First-principles data

hafnium(III) nitride(10-10) slab (space group P6₃/mmc), thickness t = 13.5 Å by MS-B86bl (remark: doubtful: it includes the strain energy of another functional's geometry) -> E_surf 2.09 J/m2
cadmium carbodiimide(110) slab (space group I-42d), thickness t = 13.8 Å by DFT-HSE06 -> CBM depth below vacuum 3.25 eV
MgZrZn₂ (space group Fm-3m) by DFT-HSE06 -> calculated E_gap 0.00 eV
lithium cyanide(110) slab (space group Pnma), thickness t = 10.1 Å by DFT-PBEsol -> CBM depth below vacuum 2.11 eV